At the DFT (r2SCAN) level, tetragonal CaLaIn₂ in P4/mmm shows a permittivity at 633 nm (ε1) of -7.0 and a permittivity at 633 nm (ε2) of 23.

According to r2SCAN+rVV10, NH4VO2(HPO4) in Pca21 has an electron mass (along a) of 1.9 m_e.

At the DFT (r2SCAN) level, NiAlGe in P4/nmm shows a field gradient Vzz (Ni) of 0.50 ×10²¹ V/m², a field gradient's asymmetry (Ni) of 0.00, a quadrupole coupling size (Ni) of 1.98 MHz, a highest NQR line (Ni) of 0.988 MHz, a field gradient Vzz (Al) of -1.42 ×10²¹ V/m² and a field gradient's asymmetry (Al) of 0.00.

At the hybrid DFT (HSE06) level, orthorhombic SrCaAu₄ in Immm shows a computed band gap of 0.00 eV.

According to r2SCAN+rVV10, C6H6CaCl2N2O in Pc has an electron mass within layers of 2.2 m_e, an electron density of states mass of 3.1 m_e, an effective density of conduction states at 300 K of 1.3e+20 per cm³, a distance to the next conduction band of 0.03 eV, a hole mass of 11 m_e and a hole mass within layers of 7.8 m_e.

According to DFT (r2SCAN), orthorhombic La₄Ni₃Ag in Pmm2 has an electrons per atom (filled shells, Ag 4d) of 9.7 and a band centre from the Fermi level (filled shells, Ag 4d) of -5.54 eV.

At the DFT (r2SCAN) level, rhombohedral Sr₅Ga₉ in R3̄m shows a nearest neighbours (Ga–Ga) of 2.64 Å and a nearest neighbours (Sr–Ga) of 3.21 Å.

At the r2SCAN+rVV10 level, monoclinic SbAs₃Se₆ in P2₁/m shows a bulk modulus of 27 GPa.

At the DFT (r2SCAN) level, orthorhombic Y₂PdSn₄ in Amm2 shows an electrons per atom (filled shells, Sn 5p) of 2.8 and a band centre from the Fermi level (filled shells, Sn 5p) of -2.92 eV.

According to r2SCAN+rVV10, monoclinic KNaAgCl₃ in P2₁/m has a distance to the next valence band of 0.08 eV.

At the DFT (r2SCAN) level, orthorhombic Ir₂GaB in Cmcm (remark: elastically unstable) shows a density of 15.6 g/cm³.

According to DFT (r2SCAN), tetragonal Ti₄TaRh₃ in P4/mmm has a reflectance (450 nm) of 48 %, a reflectance (550 nm) of 48 %, a reflectance (633 nm) of 50 % and a reflectance (650 nm) of 51 %.

According to DFT (r2SCAN), triclinic Bi₄(BO₃)₄(O₂) in P1̄ has a mean Bader basin volume (Bi) of 19.2 Å³, a mean Bader basin volume (B) of 1.5 Å³ and a mean Bader basin volume (O) of 14.7 Å³.

At the r2SCAN+rVV10 level, K3PaTe4 in Cmmm shows a volume of 38.3 Å³/atom.

At the r2SCAN+U+rVV10 shifted to the HSE06 gap level, Ga2VCl8 in C2/c shows a refractive index at long wavelengths of 1.78, an electronic permittivity of 3.15, a refractive index at 589 nm of 1.81, a birefringence at long wavelengths of 0.045, a birefringence at 589 nm of 0.051 and a Abbe number of 37.

According to r2SCAN+rVV10, triclinic ZrF₄·3H₂O in P1̄ has an elastic constant (C45) of 8.6 GPa, an elastic constant (C46) of 1.4 GPa and an elastic constant (C56) of 1.5 GPa.

At the r2SCAN + spin-orbit coupling level, phase A (Mg₇Si₂O₈(OH)₆) shows a valence spin splitting of 0.00 meV and a conduction spin splitting of 0.00 meV.

At the r2SCAN+rVV10 level, monoclinic CsBePuS₃ in P2₁/m shows a magnetisation of 0.35 T.

At the DFT (r2SCAN) level, ScRuGa3 in Pm-3m shows a colour CIELAB (L*) of 79, a colour CIELAB (a*) of -2, a colour CIELAB (b*) of 6 and a colour CIELAB (C*) of 6.

At the DFT (r2SCAN) level, RhZn5 in Cmmm shows a reflectance (450 nm) of 50 %, a reflectance (550 nm) of 50 %, a reflectance (633 nm) of 55 % and a reflectance (650 nm) of 57 %.

At the r2SCAN+rVV10 level, tetragonal Sr₂Sc₂Sb₂S in I4/mmm shows a resistivity times mean free path along worst axis of 70.4 ×10⁻¹⁶ Ω m² and a spin polarisation of current of 31 %.

According to r2SCAN+rVV10 shifted to the HSE06 gap, CdIn2Cl4 in Pbam has a refractive index at 589 nm (along a) of 2.25, a refractive index at 589 nm (along b) of 2.25 and a refractive index at 589 nm (along c) of 2.41.

According to r2SCAN+rVV10, trigonal LiTlOsBr₆ in P3̄1c has a hole mass (in the ab plane) of 8.5 m_e.

At the DFT (r2SCAN) level, CuCrHfSe4 in Imma shows an elastic constant (C44) of 39.8 GPa, an elastic constant (C55) of 35.0 GPa and an elastic constant (C66) of 25.5 GPa.